With HSE, we obtain for a manganese atom occupying a gallium lattice site paired with a silicon atom occupying a gallium lattice site in wurtzite GaN (P6_3mc) (charge 0, spin 5/2, about Cs symmetry, nucleus: Ga with 4 N at 1.90 to 1.96 Å, 3.19 Å from the atom with the most spin, mean of 2 alike) (remark: the isotropic part lacks core polarization) an isotropic hyperfine parameter a(⁶⁹Ga) of 8.59 MHz and a ⁶⁹Ga anisotropic hyperfine parameter b (A∥ = a + 2b) of 0.59 MHz. Calculations on a titanium atom occupying a gallium lattice site in beta-Ga2O3 (C2/m) (charge 0, spin 1/2, on the Ga site with 6 O at a mean 2.00 Å, about Cs symmetry, nucleus: Ga with 4 O at 1.82 to 1.86 Å, 3.32 Å from the atom with the most spin, mean of 2 alike) with DD-PBE0 on HSE06 geometries (remark: rough, as it's sensitive to the k-mesh; the isotropic part lacks core polarization) yield an isotropic hyperfine parameter a(⁶⁹Ga) of 41.8 MHz and a ⁶⁹Ga anisotropic hyperfine parameter b (A∥ = a + 2b) of 1.36 MHz. Calculations on antisite gallium on the arsenic sublattice paired with a sulfur atom occupying an arsenic lattice site in zinc blende GaAs (F-43m) (charge +1, spin 1, about Cs symmetry, nucleus: Ga with 1 Ga at 2.39 Å, 2 As at 2.47 Å and 1 S at 2.50 Å, 2.39 Å from the atom with the most spin) with PBEsol on HSE06 geometries (remark: the ground state is unsure; the isotropic part lacks core polarization) yield an isotropic hyperfine parameter a(⁶⁹Ga) of -52.1 MHz and a ⁶⁹Ga anisotropic hyperfine parameter b (A∥ = a + 2b) of 1.59 MHz.